Calculated properties

Calculations on the Zr₄TiZn₅(110) surface (space group P4/mmm, tetragonal) (9.2 Å thick film) with HSE06 yield a work function of 4.13 eV.
With r²SCAN, we obtain for the Sc₃Ru₂Co(010) surface (space group Cmmm, orthorhombic) (6.6 Å thick film) a work function of 4.32 eV.
Calculations on the Sc₂MoMn(110) surface (space group P4mm, tetragonal) (4.3 Å thick film) with r²SCAN yield a work function of 3.72 eV.
Calculations on the Sc₃RhAl₃Si₂(101̄0) surface (space group P6̄2m, hexagonal) (5.7 Å thick film) with vdW-DF3-opt2 yield a work function of 3.79 eV.